Simulation summary

LDA gives hexagonal Fe6BGe2 in P-62m a net magnetic moment of 1.38 μB per atom.
r²SCAN+rVV10 predicts that the (110) surface of FeCoNi3 in I4mm (5.2 Å film) has a net magnetic moment of 1.47 μB per atom.
PBEsol+SOC predicts that tetragonal FePt4 in I4/m has a net magnetic moment of 0.76 μB per atom.
PBEsol predicts that a (100) slab of ZrCo2P2 (about 7 Å thick (on the ordered crystal's own axes), with Mn for the outermost Co) has a net magnetic moment of 0.47 μB per atom.
HISS gives hexagonal ordered MnAs0.5Sb0.5 in P-6m2 a net magnetic moment of 2.01 μB per atom.
HSE06 predicts that rhombohedral Co4Pd in R-3m has a net magnetic moment of 1.62 μB per atom.
r²SCAN+rVV10 gives the (100) surface plane of monoclinic Co2Pt2Ni5 in C2/m (10.2 Å film) a net magnetic moment of 0.97 μB per atom.
v2-sregTM predicts that the (101) surface plane of tetragonal Co2Al3 in I4/mmm (8.6 Å film) has a net magnetic moment of 0.27 μB per atom.
MGGAC predicts that the (110) surface plane of monoclinic BaMnAs2O8 in C2/m (8.9 Å film) (remark: not the ground state) has a net magnetic moment of 0.25 μB per atom.
PBEsol+SOC predicts that tetragonal ErPdAsP in P4/nmm has a net magnetic moment of 0.57 μB per atom.
PBEsol gives WNbCr2C3 in Cm a net magnetic moment of 0.11 μB per atom.
rMS-RPBEl predicts that a sheet of OsO2Cl2 in I4/mmm (3 layers) (remark: doubtful) has a net magnetic moment of 0.00 μB per atom.
HSE06 predicts that the (001) surface plane of orthorhombic FeCo3Ge in Cmcm (7.9 Å film) has a net magnetic moment of 1.65 μB per atom.
PBEsol predicts that the (100) surface plane of tetragonal Pu2Ni2Sn in P4/mbm (3.5 Å film) (remark: not the ground state) has a net magnetic moment of 2.23 μB per atom.
r2SCAN predicts that the (001) surface of Fe2Pt2Ni5 in C2/m (12.5 Å film) has a net magnetic moment of 1.19 μB per atom.
HSE06 predicts that the (100) surface of Ti2VO6 in Pnnm (4.7 Å film) has a net magnetic moment of 0.11 μB per atom.
HSE06 predicts that the (0001) surface plane of hexagonal VSn2 in P6_222 (4.9 Å film) has a net magnetic moment of 1.17 μB per atom.
LDA predicts that tetragonal YMoO4 in I4_1/amd has a net magnetic moment of 0.14 μB per atom.
PBEsol predicts that the (100) surface plane of tetragonal CoPtCu2 in I4/mmm (3.6 Å film) has a net magnetic moment of 0.62 μB per atom.
r2SCAN predicts that tetragonal Rh2Co12NiPt in I4/mmm has a net magnetic moment of 1.61 μB per atom.
HSE12s gives the (010) surface plane of monoclinic La2NiPtO6 in P2_1/c (11.3 Å film) a net magnetic moment of 0.10 μB per atom.
r2SCAN gives the (010) surface of HfVO4 in P21/c (7.7 Å film) a net magnetic moment of 0.17 μB per atom.
PBEsol gives orthorhombic TiRe3Pd10Cu2 in Pmmm a net magnetic moment of 0.32 μB per atom.
PBEsol predicts that the (110) surface plane of cubic DyPtSb in F-43m (4.6 Å film) has a net magnetic moment of 1.59 μB per atom.
r2SCAN predicts that a (0001) slab of MnIr2Al4 (about 13 Å thick (on the ordered crystal's own axes), with Ga for the outermost Al) has a net magnetic moment of 0.46 μB per atom.
BEEF-vdW predicts that Mn2Co3CuNi2 in Fmmm has a net magnetic moment of 1.55 μB per atom.
optB88-vdW predicts that the (10-10) surface of Y6MnSn2 in P-62m (7.0 Å film) has a net magnetic moment of 0.04 μB per atom.
HSE12s gives cubic ZrCoNiIn in F-43m a net magnetic moment of 0.50 μB per atom.
HISS predicts that the (101) surface plane of tetragonal Pd5Ni in P4/mmm (5.3 Å film) has a net magnetic moment of 0.61 μB per atom.
GAM gives monoclinic TiCo2Se3 in P2_1/m a net magnetic moment of 0.60 μB per atom.
HSE06 predicts that orthorhombic FeCo4Pt6Cu in Pmm2 (remark: doubtful: the cell isn't fully relaxed) has a net magnetic moment of 1.23 μB per atom.
PBEsol predicts that FeCo4Pd5PtCu in Pm has a net magnetic moment of 1.05 μB per atom.